Calculated properties

Task: estimate the HSE06 result for the point defect Rh<sub>Si</sub> in Mn5Si3-type Y<sub>5</sub>Si<sub>3</sub> (sublattice concentration 1/12).
Answer: density of states within about 0.4 eV of the Fermi level 0.459 states/eV per atom